First-principles data

formula & symmetry & system & method & remark & result & lab value \\
\hline
WSe3 (tungsten triselenide) & Pm-3m & - & rev-vdW-DF2 & - & heat of formation 0.32 eV per atom & - \\
SnCdSe2 & - & sheet & rSCAN & doubtful & IP 5.74 eV & - \\
BiSb & P63mc & - & AM05 & - & energy difference ΔE with respect to the R3m phase 155.9 meV atom⁻¹ & - \\
delta-TaN & Fm-3m & - & PBEsol & - & calculated density 15.47 g/cm3; mean NN distance 2.187 Å; unit-cell parameter a 4.374 Å; average distance from the Ta site to its 6 nearest neighbors 2.187 Å & density 15.6 g/cm³ (δ, fcc), a = 4.344 Å (NaCl type) \\
In2S2Te & I41md & - & LDA & - & computed bandgap energy 1.34 eV & - \\
ScYO3 & P63/mmc & at 9 GPa & PBE & - & unit-cell parameter a 3.550 Å; lattice parameter c 12.35 Å; calculated density 4.482 g/cm3; mean NN distance 2.150 Å & ScYO3 (perovskite, Pnma) at ambient pressure: density 4.931 g/cm³ (from unit-cell volume) \\
WRe2 & Fmmm & - & r2SCAN & - & DOS within ~0.2 eV of EF 0.843 states/eV per atom & - \\
Zn2SbBr & R3m & - & PBE+D3(BJ) & - & calculated density 4.818 g/cm3; mean NN distance 2.600 Å; unit-cell parameter a 4.402 Å; average distance from the Sb site to its 4 nearest neighbors 2.552 Å & - \\